At the r²SCAN level, orthorhombic YOS [#64] shows an electric field gradient Vzz at S of 25.2 ×10²¹ V/m², a ηQ(S) of 0.05, a S quadrupolar coupling magnitude of 42.2 MHz and a highest ν_NQR(S) of 21.1 MHz. According to r²SCAN, NaEuAlH6 [F-43m] has an electric field gradient Vzz at Na of 0.00 ×10²¹ V/m², an electric field gradient Vzz at Eu of 0.00 ×10²¹ V/m², an electric field gradient Vzz at Al of 0.00 ×10²¹ V/m², an electric field gradient Vzz at H of 0.45 ×10²¹ V/m², a ηQ(H) of 0.44 and a H quadrupolar coupling magnitude of 0.031 MHz. At the r²SCAN level, trigonal Ga8InMg3 [#156] shows an electric field gradient Vzz at In of -8.25 ×10²¹ V/m², a ηQ(In) of 0.00, an In quadrupolar coupling magnitude of 154 MHz and a highest ν_NQR(In) of 25.7 MHz. At the r²SCAN level, tetragonal Pd4Ca2As3 [#119] shows an electric field gradient Vzz at Ca of 0.54 ×10²¹ V/m², a ηQ(Ca) of 0.27, a Ca quadrupolar coupling magnitude of 0.537 MHz and a highest ν_NQR(Ca) of 0.114 MHz. According to r²SCAN, tetragonal Sn2ZnCuBa [#119] has an electric field gradient Vzz at Ba of 2.28 ×10²¹ V/m², a ηQ(Ba) of 0.00, a Ba quadrupolar coupling magnitude of 13.0 MHz, a highest ν_NQR(Ba) of 6.49 MHz, an electric field gradient Vzz at Cu of -1.79 ×10²¹ V/m² and a ηQ(Cu) of 0.00. At the r²SCAN level, triclinic Pd2BiO4 [#2] shows an electric field gradient Vzz at Bi of -33.8 ×10²¹ V/m², a ηQ(Bi) of 0.42, a Bi quadrupolar coupling magnitude of 344 MHz and a highest ν_NQR(Bi) of 56.6 MHz. According to r²SCAN, Bi2(SeO3)2(SeO4) [C2/c] has an electric field gradient Vzz at Bi of -28.0 ×10²¹ V/m², a ηQ(Bi) of 0.28, a Bi quadrupolar coupling magnitude of 286 MHz and a highest ν_NQR(Bi) of 47.3 MHz. According to r²SCAN, tetragonal Pd2RhHf [#123] has an electric field gradient Vzz at Hf of 2.46 ×10²¹ V/m², a ηQ(Hf) of 0.00, a Hf quadrupolar coupling magnitude of 201 MHz, a highest ν_NQR(Hf) of 43.0 MHz, an electric field gradient Vzz at Rh of -5.38 ×10²¹ V/m² and a ηQ(Rh) of 0.00.